First-principles data

1. WZrC2 in P3m1: MACE-MPA-0 (machine-learned potential) wavenumber of the lowest-lying optical phonon at the Brillouin zone centre (negative if imaginary) 39.08 cm^-1
2. HfZrNb2O8 in Amm2: r²SCAN cell parameter a 3.566 Å, lattice constant b 7.128 Å, unit-cell edge length c 10.23 Å, D<sub>calc</sub> 7.455 g/cm3, ⟨d<sub>NN</sub>⟩ 2.046 Å, minimum first-shell distance around Hf 2.046 Å